| formula | space group | case | method | remark | electron effective mass m* [m_0] |
|---|---|---|---|---|---|
| Gd2VAsO8 | Pmma | 2 + 2 superlattice | DFT-r2SCAN | doubtful | 2.84 |
| rhombohedral Zn2Cd2SeTe3 | R3m, no. 160 | SL with (m, n) = (2, 2) | DFT-r2SCAN | - | 0.11 |
| monoclinic Ca2Sn4Se3S3 | P2/m, no. 10 | SL with (m, n) = (1, 1) | mBJ | - | 0.28 |
| orthorhombic CsKNbVN4 | Pmm2, no. 25 | SL with (m, n) = (2, 2) | DFT-PBEsol | - | 0.30 |